DFT results

At the PBE+D3 level, rhombohedral Au5Bi in R32, no. 155 (ε_[1-100] = +1.6%, uniaxial) shows a V/N of 19.6 A^3/atom.

At the GGA-PBE level, monoclinic Hf5C5O2 in C2/m, no. 12 shows a V/N of 12.2 A^3/atom.

According to PBE+D3(BJ), hexagonal AlBAs2 in P-6m2, no. 187 has a V/N of 21.0 A^3/atom.

According to PBE+U, monoclinic Ca4Fe9O17 in C2, no. 5 has a V/N of 12.2 A^3/atom.

According to MACE-MPA-0 (machine-learned potential), tetragonal Pb2BiTaO6 in P4/mmm, no. 123 has a V/N of 15.6 A^3/atom.

At the CHGNet 0.3.0+D3(BJ) (machine-learned potential) level, trigonal ZrSe2 in P-3m1, no. 164 (ε_[11-20] = -4.5%, uniaxial) shows a V/N of 24.6 A^3/atom.

At the PBE+D3 level, monoclinic B6N5P in Cm, no. 8 shows a V/N of 11.2 A^3/atom.

At the GGA-PBEsol level, tetragonal LiMg6CrO8 in P4/mmm, no. 123 shows a V/N of 9.2 A^3/atom.